First-principles data

SbAs7S12 (space group Pm) by PBE+D3(BJ) => Sb2S3–As2S3 mixing energy (Pnma endmembers as reference) 5.996 meV atom⁻¹